formula  space group  case  experimental value  method  result
orthorhombic HfMoTe4  Pmn21  -  -  r2SCAN+D4  total magnetic moment per atom 0.00 Bohr magnetons per atom
monoclinic bismuth titanate  -  (11-1) facet  -  r2SCAN  E_surf 0.92 J/m^2
tetragonal Cu4Zn2InO8  I4/mmm  -  -  r2SCAN  shear modulus of elasticity 37 GPa; tensile modulus 102 GPa
orthorhombic Ni2ZnGe3  C2221  (110) facet, spin-paired calculation  -  r2SCAN  E_surf 1.21 J/m^2
trigonal Zr3Cd2B4  P-3m1  -  -  r2SCAN  volume per atom 14.2 A^3/atom
Ba32Y15AgO48F16  Cm  -  -  HSE06  computed VBM–CBM gap 2.04 eV
Ir7As5Te3Se8  R3  -  -  r2SCAN+rVV10  volume per atom 19.3 A^3/atom
tetragonal BaCa3Te2Se2  P4/nmm  (001) facet  -  r2SCAN+rVV10  ionization energy 3.32 eV
orthorhombic La2SiO4Se  Pbcm  -  -  r2SCAN+rVV10  bulk modulus 110 GPa
rhombohedral Li4FeNb3O12  R3  -  -  r2SCAN  bulk modulus 124 GPa
HfZrAuGe3Te  P4/nmm  no spin  -  r2SCAN+rVV10  ΔHf -0.59 eV per atom
tetragonal KTl4In5Se10  I4/mcm  -  -  the study of doping limits (r2SCAN+rVV10, against HSE06's band edges)  p-type Fermi-level pinning energy above the valence-band maximum -0.65 eV; n-type pinning energy below the CBM -0.01 eV
monoclinic Ca2AgSi2  C2/m  -  -  r2SCAN  calculated density 3.68 g cm⁻³; E_hull (compound itself excluded from the hull) 12 meV per atom; atomisation energy per atom 3.78 eV per atom; electronic DOS g(EF) 0.31 per eV per atom
Cu2Ti5O11  P1  no spin  -  r2SCAN+U  ΔHf -2.78 eV per atom
tenorite (cupric oxide)  -  (101) facet  -  r2SCAN+U+rVV10  E_surf 1.58 J/m^2
tetragonal Ir2Be2Zn  I4/mmm  (001) facet  -  RPBE  E_ads(C) from RPBE 3.13 eV
orthorhombic AuAl  Pnma  -  AuAl (phase not stated): formation enthalpy -18.5 kcal/mol, or -0.401 eV/atom (298 K)  LDA  ΔHf -0.46 eV per atom
tetragonal KRu2P2  I4/mmm  -  -  r2SCAN  volume per atom 20.2 A^3/atom
cubic Ni9Al4Si12  F-43m  -  -  r2SCAN  ΔHf -0.44 eV per atom
tetragonal RbBaTa2Nb3O9  P4mm  -  -  r2SCAN  volume per atom 13.2 A^3/atom
monoclinic Be3TeSe2  Cc  -  -  r2SCAN+rVV10  total magnetic moment per atom 0.00 Bohr magnetons per atom
tetragonal In4SbSe3  I4/mmm  -  -  r2SCAN+rVV10  shear modulus of elasticity 26 GPa; tensile modulus 69 GPa
rhombohedral BaMg2Bi2  R-3m  -  -  HSE06+D3  computed VBM–CBM gap 0.55 eV
K31Ga11Te12  P3  -  -  r2SCAN  bulk modulus 12 GPa